Calculated properties

transition-state theory on ωB97M-V//r2SCAN+rVV10 with a CCSD(T) cluster correction predicts that the reaction Ge-H* + InMe3 → Ge-InMe2* + CH4 (ligand exchange on a hydrogen-ended surface) on Ge(111), with one H on each top Ge atom (1.25 nm² cell) (remark: not checked against measurements) has a log10 of the number of barrier crossings per second per free site from the gas at 1 Torr, 100 °C of -9.8, a log10 of the number of barrier crossings per second per free site from the gas at 1 Torr, 200 °C of -7.7, a log10 of the number of barrier crossings per second per free site from the gas at 1 Torr, 300 °C of -6.4, a log10 of the number of barrier crossings per second per free site from the gas at 1 Torr, 400 °C of -5.4, a log10[k(100 °C)/s⁻¹], starting from the adsorbed state of -3.2 and a log10[k(200 °C)/s⁻¹], starting from the adsorbed state of 0.1.
r2SCAN + T-matrix gives C on Ga's site in zinc-blende GaSb in F-43m (charge +1) (remark: not checked against measurements; the defect's scattering is probably a little low; a charged defect's resonance can depend on the cell's size) a frequency of the lowest phonon-scattering resonance, sharp or broad, determined from scattering phase shifts of 2.7 THz.
PBEsol on HSE06 geometries predicts that the Rh_{Ga} defect in beta-gallium oxide in C2/m (charge +2, spin 1, on the Ga site with 6 O at a mean 2.00 Å, about Cs symmetry, nucleus: Ga with 6 O at 1.91 to 2.10 Å, 3.12 Å from the atom with the most spin, mean of 2 alike) has a nuclear quadrupole coupling constant (NQCC) of gallium-69 of 15.1 MHz and a Voronoi atomic spin population ρ of -0.002 electrons.
rev-vdW-DF2//r2SCAN+rVV10 predicts that the reaction SiH2(NEt2)2 → SiH2(NEt2)* + NEt2* (dissociative adsorption) on bare (-111) surface of monoclinic HfO2 (1.31 nm² cell) (remark: r2SCAN+rVV10 missed its lab check on barriers; a higher saddle may lie on the way) has an energy barrier measured from the adsorbed state of 0.10 eV, a transition state energy with respect to the isolated reactants of -1.31 eV, an energy barrier of the reverse step of 0.04 eV and an overall reaction barrier, maximum energy rise from any state to a subsequent state of 0.10 eV.
PBE0-D3(BJ)//ωB97X-D3(BJ) gives the gas-phase dissociative electron attachment e⁻ + TiF4(NCMe) → TiF3(NCMe)⁻ (rearranged) + F (NCMe: acetonitrile) (remark: not checked against measurements) a thermochemical threshold at 0 K of 3.27 eV.
RPBE predicts that Cl diffusion along the bcc Mo Σ5[001](210) STGB (remark: the same calculation in r2SCAN missed its lab check) has a relative energy of substitutional Cl, referenced to the most stable Cl state there of 0.00 eV and an energy difference between the Cl interstitial or interstitialcy and the most stable state of Cl there of 0.68 eV.
HSE06 gives the Ni_{Si} defect in silicon carbodiimide nitride (Si2CN4) in Aea2 a distance between Ni and its nearest neighbor N in the +1 charge state of 1.79 Å, a Δr(Ni) from the lattice site, q = +1 of 0.14 Å, a distance between Ni and its nearest neighbor N in the 0 charge state of 1.81 Å, a Δr(Ni) from the lattice site, q = 0 of 0.14 Å, a distance between Ni and its nearest neighbor N in the -1 charge state of 1.83 Å and a Δr(Ni) from the lattice site, q = -1 of 0.15 Å.
HSE06 predicts that C_{Si}–C_{Si} in beta-silicon carbide (3C polytype, charge +1, spin 1/2, about Cs symmetry, nucleus: C with 1 C at 1.57 Å and 2 Si at 1.90 Å, with the most spin) has a smallest-magnitude principal component of the carbon-13 HFC tensor of 37.5 MHz, an intermediate-magnitude principal value of the ¹³C hyperfine tensor of 39.2 MHz, a principal ¹³C hyperfine coupling constant of largest magnitude of 224 MHz and a core-polarization contribution to the ¹³C isotropic hyperfine coupling constant of -72.1 MHz.
r2SCAN gives an O atom (bonded to 3 In and 1 Ga; 2.72 Å from the defect) at an O vacancy (charge +2; the missing O was bonded to 3 In; nearest metals In at 2.2 Å, In at 2.3 Å, In at 2.5 Å, In at 3.4 Å and In at 3.4 Å) in amorphous ternary oxide containing indium and gallium in a mole ratio of 2 to 1 (remark: not checked against measurements; a learned potential made the glass; without the cell's charged background, about 0.2 eV higher per unit of positive charge; with the core hole its sign may differ) an initial-state oxygen 1s core-electron binding energy minus its mean value in the film without defects of 0.39 eV and a defect-induced initial-state shift in the O 1s binding energy of the same atom of 0.36 eV.
harmonic transition-state theory on RPBE//rev-vdW-DF2 gives the Ni(CO)3* fragmentation step giving Ni(CO)2* + CO* on an Ni(111) slab (remark: no saddle was found on the path) a log10(k1/s⁻¹), forward step, T = 200 °C of 13.0, a log10(k1/s⁻¹), forward step, T = 300 °C of 13.1 and a log10(k1/s⁻¹), forward step, T = 400 °C of 13.1.
HSE06 on r2SCAN geometries predicts that a Ga atom (bonded to 4 O; 3.46 Å from the defect) at interstitial H (charge -1; as H on metal; nearest metals Zn at 1.6 Å, Zn at 1.7 Å, Ga at 2.7 Å, Zn at 3.0 Å and Ga at 3.5 Å) in amorphous Ga-Zn oxide (Ga:Zn = 1:2) (remark: such values missed their lab check; a learned potential made the glass; usually not the lowest form at this charge; includes a lasting rearrangement of the glass; the sign means little, as η is near 1) has a ⁷¹Ga quadrupole coupling constant (C_Q) of -17.2 MHz.
LDA predicts that polar orthorhombic (Pca21) HfO2 with Ca on 6.25% of the cation sites and compensating vacancies on 3.12% of the O sites ((111) film at 0% biaxial strain, one quasi-random Hf30Ca2O62 cell, uniform polarization reversal with the polar and spacer layers swapping roles) (remark: not checked against measurements) has a transition-state energy for polarization switching, relative to the initial polar state of 64.8 meV per formula unit, an energy of the switched state relative to the initial state, with the dopant sites unchanged of 48.1 meV per formula unit and a ½ΔP on switching, c-axis component of 49.5 μC/cm2.